Computed values

Formula, Space group, Method, Result
PdAuSe2, "R-3m, No. 166", r2SCAN, Pd 4d PDOS per atom integrated over occupied states 8.8; barycentre of the filled part of the Pd 4d band referenced to the Fermi energy -3.78 eV; Au 5d PDOS per atom integrated over occupied states 9.6; barycentre of the filled part of the Au 5d band referenced to the Fermi energy -3.48 eV; Se 4p PDOS per atom integrated over occupied states 4.4; barycentre of the filled part of the Se 4p band referenced to the Fermi energy -3.91 eV
FeSb(PO4)2, "P21/m, No. 11", r2SCAN+U+rVV10, Fe 3d PDOS per atom integrated over occupied states 5.6; centre of gravity of the occupied Fe 3d states with respect to the top of the valence band -6.31 eV; Sb 5s PDOS per atom integrated over occupied states 1.7; centre of gravity of the occupied Sb 5s states with respect to the top of the valence band -5.61 eV; Sb 5p PDOS per atom integrated over occupied states 1.4; centre of gravity of the occupied Sb 5p states with respect to the top of the valence band -4.33 eV
Zr6MnFe, "Amm2, No. 38", r2SCAN, Zr 4d PDOS per atom integrated over occupied states 3.1; barycentre of the filled part of the Zr 4d band referenced to the Fermi energy -1.50 eV; Mn 3d PDOS per atom integrated over occupied states 5.6; barycentre of the filled part of the Mn 3d band referenced to the Fermi energy -2.72 eV; Fe 3d PDOS per atom integrated over occupied states 6.8; barycentre of the filled part of the Fe 3d band referenced to the Fermi energy -1.95 eV
MgHfCoRh, F-43m, r2SCAN, Hf 5d PDOS per atom integrated over occupied states 3.2; barycentre of the filled part of the Hf 5d band referenced to the Fermi energy -2.49 eV; Co 3d PDOS per atom integrated over occupied states 8.0; barycentre of the filled part of the Co 3d band referenced to the Fermi energy -1.62 eV; Rh 4d PDOS per atom integrated over occupied states 8.5; barycentre of the filled part of the Rh 4d band referenced to the Fermi energy -2.85 eV
Cu4AuZn5, P4/mmm, r2SCAN, Cu 3d PDOS per atom integrated over occupied states 9.8; barycentre of the filled part of the Cu 3d band referenced to the Fermi energy -3.41 eV; Au 5d PDOS per atom integrated over occupied states 9.8; barycentre of the filled part of the Au 5d band referenced to the Fermi energy -5.19 eV; Zn 3d PDOS per atom integrated over occupied states 10; barycentre of the filled part of the Zn 3d band referenced to the Fermi energy -7.78 eV
Sb3SeBr7, "P3m1, No. 156", r2SCAN+rVV10, Sb 5s PDOS per atom integrated over occupied states 2.0; centre of gravity of the occupied Sb 5s states with respect to the top of the valence band -7.75 eV; Sb 5p PDOS per atom integrated over occupied states 2.2; Se 4p PDOS per atom integrated over occupied states 4.4; centre of gravity of the occupied Se 4p states with respect to the top of the valence band -2.24 eV; Br 4p PDOS per atom integrated over occupied states 5.3
La2AgZn3Al4, "P-4m2, No. 115", r2SCAN, Zn 3d PDOS per atom integrated over occupied states 9.9; barycentre of the filled part of the Zn 3d band referenced to the Fermi energy -7.50 eV; Al 3p PDOS per atom integrated over occupied states 2.6; barycentre of the filled part of the Al 3p band referenced to the Fermi energy -2.57 eV
La3Al4Si2, "C2/m, No. 12", r2SCAN, La 5d PDOS per atom integrated over occupied states 2.2; barycentre of the filled part of the La 5d band referenced to the Fermi energy -1.79 eV; La 4f PDOS per atom integrated over occupied states 0.1; barycentre of the filled part of the La 4f band referenced to the Fermi energy -1.71 eV; Al 3p PDOS per atom integrated over occupied states 2.2; barycentre of the filled part of the Al 3p band referenced to the Fermi energy -2.57 eV
LaPdAg2, "Cmcm, No. 63", r2SCAN, La 5d PDOS per atom integrated over occupied states 2.2; barycentre of the filled part of the La 5d band referenced to the Fermi energy -2.43 eV; La 4f PDOS per atom integrated over occupied states 0.2; barycentre of the filled part of the La 4f band referenced to the Fermi energy -2.42 eV; Pd 4d PDOS per atom integrated over occupied states 9.4; barycentre of the filled part of the Pd 4d band referenced to the Fermi energy -2.90 eV
La3Pd2Si2N3, "I4/mmm, No. 139", r2SCAN, La 5d PDOS per atom integrated over occupied states 1.6; barycentre of the filled part of the La 5d band referenced to the Fermi energy -2.83 eV; La 4f PDOS per atom integrated over occupied states 0.2; barycentre of the filled part of the La 4f band referenced to the Fermi energy -2.42 eV; Pd 4d PDOS per atom integrated over occupied states 9.2; barycentre of the filled part of the Pd 4d band referenced to the Fermi energy -4.26 eV
KCaCrF6, "P-31c, No. 163", r2SCAN+U, K 3p PDOS per atom integrated over occupied states 6.0; centre of gravity of the occupied K 3p states with respect to the top of the valence band -11.00 eV; Cr 3d PDOS per atom integrated over occupied states 3.9; centre of gravity of the occupied Cr 3d states with respect to the top of the valence band -1.95 eV; F 2p PDOS per atom integrated over occupied states 5.7; centre of gravity of the occupied F 2p states with respect to the top of the valence band -3.39 eV
SrCuZn, P-6m2, r2SCAN, Cu 3d PDOS per atom integrated over occupied states 9.9; barycentre of the filled part of the Cu 3d band referenced to the Fermi energy -2.99 eV; Zn 3d PDOS per atom integrated over occupied states 10; barycentre of the filled part of the Zn 3d band referenced to the Fermi energy -7.45 eV
SrAu2(SO4)4, C2/c, r2SCAN, Au 5d PDOS per atom integrated over occupied states 8.9; centre of gravity of the occupied Au 5d states with respect to the top of the valence band -3.45 eV; S 3p PDOS per atom integrated over occupied states 1.2; centre of gravity of the occupied S 3p states with respect to the top of the valence band -6.27 eV; O 2p PDOS per atom integrated over occupied states 4.8; centre of gravity of the occupied O 2p states with respect to the top of the valence band -3.18 eV
Pt5Zn2Sn, "Pbam, No. 55", r2SCAN, Sn 5p PDOS per atom integrated over occupied states 2.9; barycentre of the filled part of the Sn 5p band referenced to the Fermi energy -4.77 eV
AcSbOS2, P4/nmm, r2SCAN+rVV10, Sb 5p PDOS per atom integrated over occupied states 2.0; centre of gravity of the occupied Sb 5p states with respect to the top of the valence band -3.59 eV; O 2p PDOS per atom integrated over occupied states 4.6; centre of gravity of the occupied O 2p states with respect to the top of the valence band -2.09 eV; S 3p PDOS per atom integrated over occupied states 4.6; centre of gravity of the occupied S 3p states with respect to the top of the valence band -2.43 eV
BaScAs, "P4/nmm, No. 129", r2SCAN+rVV10, Ba 5p PDOS per atom integrated over occupied states 6.0; barycentre of the filled part of the Ba 5p band referenced to the Fermi energy -14.46 eV; Sc 3d PDOS per atom integrated over occupied states 2.0; barycentre of the filled part of the Sc 3d band referenced to the Fermi energy -1.79 eV; As 4s PDOS per atom integrated over occupied states 1.7; barycentre of the filled part of the As 4s band referenced to the Fermi energy -10.96 eV
CuIn2Se4, "I-4, No. 82", r2SCAN+rVV10, Cu 3d PDOS per atom integrated over occupied states 9.6; barycentre of the filled part of the Cu 3d band referenced to the Fermi energy -2.04 eV; In 5s PDOS per atom integrated over occupied states 1.0; barycentre of the filled part of the In 5s band referenced to the Fermi energy -5.95 eV; In 5p PDOS per atom integrated over occupied states 1.6; Se 4p PDOS per atom integrated over occupied states 4.5
Au3In2Ga2, C2/m, r2SCAN, Ga 4s PDOS per atom integrated over occupied states 1.3; barycentre of the filled part of the Ga 4s band referenced to the Fermi energy -6.39 eV; Ga 4p PDOS per atom integrated over occupied states 2.1; barycentre of the filled part of the Ga 4p band referenced to the Fermi energy -3.79 eV
LaSn2Sb2, "Cmcm, No. 63", r2SCAN+rVV10, Sn 5p PDOS per atom integrated over occupied states 2.3; Sb 5s PDOS per atom integrated over occupied states 1.6; barycentre of the filled part of the Sb 5s band referenced to the Fermi energy -9.08 eV; Sb 5p PDOS per atom integrated over occupied states 3.4; barycentre of the filled part of the Sb 5p band referenced to the Fermi energy -2.42 eV
ThCo2Ge2, I4/mmm, r2SCAN, Th 6d PDOS per atom integrated over occupied states 2.9; barycentre of the filled part of the Th 6d band referenced to the Fermi energy -2.83 eV; Th 5f PDOS per atom integrated over occupied states 0.5; barycentre of the filled part of the Th 5f band referenced to the Fermi energy -1.78 eV; Co 3d PDOS per atom integrated over occupied states 7.9; barycentre of the filled part of the Co 3d band referenced to the Fermi energy -1.79 eV
ScPtAg, "Cmcm, No. 63", r2SCAN, Sc 3d PDOS per atom integrated over occupied states 1.8; barycentre of the filled part of the Sc 3d band referenced to the Fermi energy -2.75 eV; Pt 5d PDOS per atom integrated over occupied states 9.0; barycentre of the filled part of the Pt 5d band referenced to the Fermi energy -3.53 eV; Ag 4d PDOS per atom integrated over occupied states 9.8; barycentre of the filled part of the Ag 4d band referenced to the Fermi energy -5.15 eV
ScRu3C, Pm-3m, r2SCAN, Sc 3d PDOS per atom integrated over occupied states 1.7; barycentre of the filled part of the Sc 3d band referenced to the Fermi energy -1.97 eV; Ru 4d PDOS per atom integrated over occupied states 7.1; barycentre of the filled part of the Ru 4d band referenced to the Fermi energy -2.33 eV; C 2p PDOS per atom integrated over occupied states 3.2; barycentre of the filled part of the C 2p band referenced to the Fermi energy -5.42 eV
Cu6Au5Sb, "Immm, No. 71", r2SCAN, Cu 3d PDOS per atom integrated over occupied states 9.8; barycentre of the filled part of the Cu 3d band referenced to the Fermi energy -2.73 eV; Au 5d PDOS per atom integrated over occupied states 9.8; barycentre of the filled part of the Au 5d band referenced to the Fermi energy -4.85 eV; Sb 5s PDOS per atom integrated over occupied states 1.8; barycentre of the filled part of the Sb 5s band referenced to the Fermi energy -9.88 eV
Ba3AlHO4, Pnma, r2SCAN, H 1s PDOS per atom integrated over occupied states 1.6; centre of gravity of the occupied H 1s states with respect to the top of the valence band -0.63 eV
Mg2HfPt9, "P4/mmm, No. 123", r2SCAN, Hf 5d PDOS per atom integrated over occupied states 3.0; barycentre of the filled part of the Hf 5d band referenced to the Fermi energy -3.79 eV; Pt 5d PDOS per atom integrated over occupied states 9.0; barycentre of the filled part of the Pt 5d band referenced to the Fermi energy -3.39 eV
C6H4N6O8Pb3, C2/c, r2SCAN+rVV10, O 2p PDOS per atom integrated over occupied states 4.8; centre of gravity of the occupied O 2p states with respect to the top of the valence band -3.30 eV; N 2p PDOS per atom integrated over occupied states 3.9; centre of gravity of the occupied N 2p states with respect to the top of the valence band -4.84 eV; H 1s PDOS per atom integrated over occupied states 0.4; centre of gravity of the occupied H 1s states with respect to the top of the valence band -7.31 eV
Zr3Nb2Sn3, P63/mcm, r2SCAN, Zr 4d PDOS per atom integrated over occupied states 3.1; barycentre of the filled part of the Zr 4d band referenced to the Fermi energy -1.89 eV; Nb 4d PDOS per atom integrated over occupied states 4.4; barycentre of the filled part of the Nb 4d band referenced to the Fermi energy -2.13 eV; Sn 5s PDOS per atom integrated over occupied states 1.3; barycentre of the filled part of the Sn 5s band referenced to the Fermi energy -8.30 eV
HfZr2Sn, "P4/mmm, No. 123", r2SCAN, Hf 5d PDOS per atom integrated over occupied states 3.0; barycentre of the filled part of the Hf 5d band referenced to the Fermi energy -1.71 eV; Zr 4d PDOS per atom integrated over occupied states 3.2; barycentre of the filled part of the Zr 4d band referenced to the Fermi energy -1.63 eV; Sn 5s PDOS per atom integrated over occupied states 1.3; barycentre of the filled part of the Sn 5s band referenced to the Fermi energy -8.32 eV
Gd4C2Br3, "Pnma, No. 62", r2SCAN, Gd 5d PDOS per atom integrated over occupied states 1.9; barycentre of the filled part of the Gd 5d band referenced to the Fermi energy -3.26 eV; Gd 4f PDOS per atom integrated over occupied states 7.0; barycentre of the filled part of the Gd 4f band referenced to the Fermi energy -5.35 eV; C 2p PDOS per atom integrated over occupied states 3.3; barycentre of the filled part of the C 2p band referenced to the Fermi energy -2.03 eV
C5HN9O4, P21/c, r2SCAN+rVV10, N 2p PDOS per atom integrated over occupied states 2.8; centre of gravity of the occupied N 2p states with respect to the top of the valence band -5.35 eV
Cs4Ga2S5, P-1, r2SCAN+rVV10, Cs 5p PDOS per atom integrated over occupied states 5.9; centre of gravity of the occupied Cs 5p states with respect to the top of the valence band -7.81 eV; Ga 4s PDOS per atom integrated over occupied states 0.9; centre of gravity of the occupied Ga 4s states with respect to the top of the valence band -6.94 eV; Ga 4p PDOS per atom integrated over occupied states 1.7; S 3p PDOS per atom integrated over occupied states 5.0
HfCr5P3, "P21/m, No. 11", r2SCAN, Hf 5d PDOS per atom integrated over occupied states 3.1; barycentre of the filled part of the Hf 5d band referenced to the Fermi energy -3.36 eV; Cr 3d PDOS per atom integrated over occupied states 5.2; barycentre of the filled part of the Cr 3d band referenced to the Fermi energy -2.48 eV; P 3p PDOS per atom integrated over occupied states 3.7; barycentre of the filled part of the P 3p band referenced to the Fermi energy -5.21 eV